Fe8N [I4/mmm] by PBE → lowest plasma frequency ω_p along any direction 3.42 eV, max. eigenvalue of the ω_p tensor 3.92 eV, Fermi velocity (RMS average) 2.90 10⁵ m/s, bulk resistivity times mean free path, ρ_0λ 12.0 10⁻¹⁶ Ω m², product of bulk resistivity and mean free path along the most favourable axis 10.3 10⁻¹⁶ Ω m², worst-axis ρλ product 13.1 10⁻¹⁶ Ω m²
TaOICl [C2/m, #12] by r²SCAN+rVV10 → volume 23.9 Å³ per atom
MgSc2O4 [R3m] by HSE06 → theoretical minimum vertical gap between the valence and conduction bands 5.89 eV
D022 Pd₃Nb by r²SCAN → transport spin polarisation P_t (negative for minority spin) 0.0 %